At the optB88-vdW level, CaPd2P2 (space group I4/mmm) shows a volume of 17.2 Å³ per atom.
At the Tersoff (force field) level, ordered Ge0.25Si0.75 (space group R3m) (-1.2% uniaxial strain parallel to [0001]) shows a volume of 20.5 Å³ per atom.
At the r2SCAN level, Sc6InB2Sb (space group P4/mmm) shows a theoretical band gap of 0.00 eV.
According to PBE+U, Gd2HfRh5B2 (space group P4/mbm) has a volume of 15.4 Å³ per atom.
At the PBE level, alpha-aluminum orthophosphate shows a lattice constant a of 5.055 Å, a lattice constant c of 11.16 Å, a density of 2.459 g/cm³ and a mean distance to the nearest neighbour of 1.578 Å. In experiments on it, a = 4.942, c = 10.97 Å (berlinite, α-quartz type) and the density is 2.64 g/cm³ (berlinite, natural crystal).
According to MACE-MPA-0 (machine-learned potential), hcp Au (space group P63/mmc) (+3.6% shear strain between [1-100] and [0001]) (remark: without LO-TO splitting) has a top optical phonon of 131 cm⁻¹.
According to GFN1-xTB (tight binding), a nanosheet of titanium(IV) selenide (TiSe2) (both in-plane lattice constants changed by -1%) has a density of states within about 0.2 eV of the Fermi level of 0.547 states/eV per atom, an energy relative to the unstrained cell of 1.015 meV/atom and a mean in-plane stress, positive in tension of -0.393 N/m.
At the PET-MAD-S 1.6 (machine-learned potential) level, Pb3S2Se (space group P-3m1) shows a lowest optical phonon at the zone centre (negative if imaginary) of 40.04 cm⁻¹.